Calculated properties

PBE predicts that Mo₂NbTi (010) (space group Imm2) (film thickness 6.6 Å) (remark: doubtful: it includes the strain energy of another functional's geometry) has a specific surface energy of 2.46 J/m².
PBE predicts that Sn₃GeSi₂ (010) (space group Imm2) (4.3 Å film with H-terminated surfaces) has an ionisation energy of 4.50 eV.